First-principles data

When the gas-phase dissociative ionization e⁻ + Hdmae → NMe2⁺ (rearranged) + CH2CH2OH + 2 e⁻ (parent molecule: 2-dimethylaminoethanol) is calculated with ωB97M-V//ωB97X-D3(BJ), the thermochemical threshold energy at 0 K is 9.15 eV.
We ran CCSD(T)//ωB97X-D3(BJ) on the gas-phase ion-pair formation e⁻ + CoCp(PH3) → Co(PH3)⁺ + Cp⁻ + e⁻ (remark: not checked against measurements; some of this molecule's thresholds have a large triples correction) and found that its thermochemical threshold energy at 0 K is 8.44 eV.